Calculated properties

Crystal & Space group & Method & Reflectivity at 450 nm [%] & Reflectivity at 550 nm [%] & Reflectivity at 633 nm [%] & Reflectivity at 650 nm [%] \\
\hline
AlRuY₄ & C2/c, no. 15 & DFT-r2SCAN & 48 & 48 & 50 & 51 \\
Nb₆InTe₈ & P-6, no. 174 & DFT-r2SCAN & 43 & 45 & 47 & 47 \\
In₄Ag₃MgBa₂ & P-4m2, no. 115 & DFT-r2SCAN & 48 & 58 & 68 & 69 \\
Y2ScIrGa3Ge2 & Amm2 & DFT-r2SCAN & 52 & 49 & 53 & 53 \\
Al₄Ag₈Ba & I4/mmm, no. 139 & DFT-r2SCAN & 61 & 64 & 67 & 68 \\
Ga₂ZnCu₂Pt₂ & C2/m, no. 12 & DFT-r2SCAN & 50 & 59 & 61 & 62 \\
Sr2Zn5Si3 & P4mm & DFT-r2SCAN & 54 & 48 & 48 & 48 \\
AlZn₂Fe₅ & I4/mmm, no. 139 & DFT-r2SCAN & 54 & 60 & 62 & 62 \\